First-principles data

When the reaction Ru(Me-amd)2* + O* → Ru(CH3NC(CH3)NCH2)(Me-amd)* + OH* on Ru(10-11) (Me-amd: N,N'-dimethylacetamidinate) is calculated with RPBE//rev-vdW-DF2, the activation barrier from the separately adsorbed reactants is 1.36 eV.

We ran optB88-vdW//rev-vdW-DF2 on the reaction CH2CHC(C)O* + O* → CHCHC(C)O* + OH* on Mo(321) (remark: the same calculation in rev-vdW-DF2 missed its lab check) and found that its activation barrier from the separately adsorbed reactants is 1.35 eV.